Crystal; Case; Functional; Remark; Segregation energy from the film's middle (negative if favorable) [eV per Ca]
unsupported 6-cation-layer (100) slab cleaved from ferroelectric o-ZrO₂ (Pca21); polar axis along c, 1×2 supercell, clean surfaces, 1 Ca substituting for Zr in the second cation layer, 1 O vacancy, both per 51 Å² supercell; PBEsol on r2SCAN+rVV10 geometries; "the same calculation in r2SCAN+rVV10 missed its lab check; the doped film is only metastable with the dopants in the middle; includes a rearrangement of a face with the dopants in the middle"; -0.496